Calculated properties

At the HSE06 on r2SCAN geometries level, a Zn atom (bonded to 5 O; 3.58 Å from the defect) at interstitial H (charge +1; as a hydroxyl; nearest metals Zn at 2.5 Å, In at 2.6 Å, Ga at 3.0 Å, In at 3.0 Å and In at 3.2 Å) in amorphous InGaZnO4 (remark: such values missed their lab check; a learned potential made the glass; includes a lasting rearrangement of the glass) shows a C_Q(⁶⁷Zn) of 22.3 MHz.